First-principles data

Q: What does HSE06 give for CuZnIn (F-43m)?
A: The theoretical energy band gap is 0.00 eV.

Q: What does BEEF-vdW give for D019 WCo<sub>3</sub> (P6<sub>3</sub>/mmc) (-1% [0001] uniaxial strain)?
A: The total magnetic moment per atom is 0.23 Bohr magnetons per atom.

Task: estimate the SOGGA result for Ba2IrH5 (I4mm).
Answer: harmonic average of the effective mass of holes over crystal directions 1.249 m_0, Hill shear modulus 18.32 GPa, polycrystalline Young's modulus (Hill) 47.59 GPa, elastic constant C<sub>11</sub> 58.19 GPa and elastic constant C<sub>12</sub> 31.27 GPa

Q: What does PBEsol give for La<sub>3</sub>YAs<sub>4</sub> (Cmmm)?
A: The bulk elastic modulus is 73 GPa.